First-principles data

At the r2SCAN meta-GGA level, the Ag-decorated (10-11)[1-210] symmetric tilt grain boundary in hcp Ru (1.52 solute atoms/nm²) (remark: this method missed its lab check) shows a min. E_seg, E(most stable segregation site) − E(most stable site in bulk Ru) of -0.32 eV.